[PBEsol ΔSCF on r2SCAN+rVV10 geometries] zinc-blende ZnS(110) with one H2S per top-layer Zn, one third dissociated to SH + H, surface S atom (bonded to 2 H and Zn; donating an H bond to Cl, donating an H bond to S; level with the adsorbate-free surface's top heavy atom) beside reacted HCl (split into Cl (on Zn) and H (on S)), surface coverage 0.82 nm⁻² (remark: its lab check passed, but had no case like this; the surface is metastable, as it has a lower form; other products may be lower): S 2p3/2 binding energy (referenced to the vacuum level of the adsorbate-free surface, calibrated to one measured line) = 168.53 eV, S 2p3/2 binding energy shift relative to the substrate peak = 2.06 eV